Simulation summary

rock-salt stannous selenide in Fm-3m, N_Se, 1 in 16 by DFT (r2SCAN) -> calculated gap between the highest occupied and lowest unoccupied levels 0.000 eV
SrAu2ZnSn in I-4m2, (100) surface, 6.6 Å film by DFT (PBEsol) (remark: doubtful) -> density of electronic states g(E) within roughly 0.2 eV on either side of the Fermi level 0.531 states/eV per atom